Calculated properties

At the r2SCAN level, the vacancy-C pair (v_{O}–C_{O}) in beta-gallia (4-fold Ga-coordinated O site (mean distance 2.01 Å) and 3-fold Ga-coordinated O site (mean distance 1.87 Å), total magnetic moment 1 μB for q = +3 and 0 μB for q = +2) (remark: one charge is never the lowest (negative U); the pair isn't bound at some charges) shows a ΔQ (+3/+2) of 2.43 amu^½ Å and a largest shift in atomic position between the relaxed +3 and +2 charge states of 0.15 Å. At the DD-r2SCAN level, Hf on In's site next to interstitial F in InGaZnO4 (P2/m) (with its cations ordered, on the In site with 6 O neighbours at a mean 2.19 Å, net spin 1 μB at charge +1 and 0 μB at charge 0, in a metastable form at charge 0) shows a ΔQ (+1/0) of 3.78 amu^½ Å and a largest shift in atomic position between the relaxed +1 and 0 charge states of 0.21 Å. At the r2SCAN level, Al-site Bi in α-aluminum oxide (R-3c, rhombohedral) (overall spin moment 0 μB when the defect charge is 0, 1 μB when it is -1) shows a ΔQ (0/-1) of 3.57 amu^½ Å and a largest shift in atomic position between the relaxed 0 and -1 charge states of 0.22 Å. At the HSE06 level, interstitial H near the interface of SiO2 on Ge(001) (2.4 Å into the amorphous SiO2 from interface 2, bonded to 1 O at charge +1, bonded to 1 H at charge -1) (remark: one site in one model; one charge is only metastable; the defect moves or rebonds away from this site; its depth differs with its charge; this method missed its lab check; includes rebonding) shows a ΔQ (+1/0) of 7.2 amu^½ Å. According to HSE06, Zn on Al's site near the interface of amorphous Al2O3 on amorphous InGa3Zn2O8 (2.0 Å into the amorphous Al2O3 from interface 2, at a site bonded to 4 O) (remark: one site in one model; a metastable level; involves a charge at which the stack's own anions bond to each other; not converged with the cell's size; this method missed its lab check; includes rebonding) has a ΔQ (+1/0) of 6.9 amu^½ Å. According to DD-r2SCAN, the Si-Nb pair (Si_{Hf}–Nb_{Hf}) in baddeleyite-type hafnium dioxide (spin magnetic moments of 2 and 1 μB in charge states -1 and -2, respectively, metastable in charge state -1) (remark: may be a broken-symmetry spin state) has a ΔQ (-1/-2) of 1.47 amu^½ Å and a largest shift in atomic position between the relaxed -1 and -2 charge states of 0.13 Å. According to DD-r2SCAN, vanadium in an interstitial position next to a substitutional Au atom in c-elemental silicon (net magnetization 1 μB (q = +1), 2 μB (q = 0)) (remark: may be a broken-symmetry spin state) has a ΔQ (+1/0) of 1.25 amu^½ Å and a largest shift in atomic position between the relaxed +1 and 0 charge states of 0.06 Å. According to HSE06, H interstitial close to the Si(001)/Si2N2O interface (8.4 Å into Si, measured from interface 1, 2 Si bonds (q = +1), 1 Si bonds (q = -1)) (remark: one site in one model; this method missed its lab check; includes rebonding) has a ΔQ (+1/-1) of 4.7 amu^½ Å. At the HISS level, the vacancy-Sc pair (v_{Si}–Sc_{Si}) in 4H-carborundum (kk configuration on Si sites, total magnetic moment 2 μ_B for q = -1 and 3 μ_B for q = -2, metastable configuration for q = -2) (remark: the same atoms are lower as another defect; the spin is unsure; the pair isn't bound at some charges) shows a ΔQ (-1/-2) of 3.88 amu^½ Å and a largest shift in atomic position between the relaxed -1 and -2 charge states of 0.67 Å. According to HSE06, O-site S (S_{O}) in ordered Hf0.5Zr0.5O2 (Pc) (at an O site coordinated by 2 Hf and 1 Zr (mean distance 2.11 Å), magnetic moment 1 μB in charge state +3 and 0 μB in charge state +2, metastable configuration in charge state +3) (remark: one charge is never the lowest (negative U)) has a ΔQ (+3/+2) of 3.10 amu^½ Å and a largest shift in atomic position between the relaxed +3 and +2 charge states of 0.28 Å. At the HSE06 level, the vacancy-O pair (v_{N}–O_{N}) in β-trisilicon tetranitride (3-fold Si-coordinated N site (mean distance 1.73 Å) and 3-fold Si-coordinated N site (mean distance 1.74 Å), total magnetic moment 0 μB for q = +2 and 1 μB for q = +1, metastable configuration for q = +2) (remark: one charge is never the lowest (negative U); the pair isn't bound at some charges) shows a ΔQ (+2/+1) of 3.45 amu^½ Å and a largest shift in atomic position between the relaxed +2 and +1 charge states of 0.45 Å. At the HISS level, Pb on Mg's site in MgO (Fm-3m) (net spin 1 μB at charge +1 and 0 μB at charge 0) shows a ΔQ (+1/0) of 1.09 amu^½ Å and a largest shift in atomic position between the relaxed +1 and 0 charge states of 0.10 Å.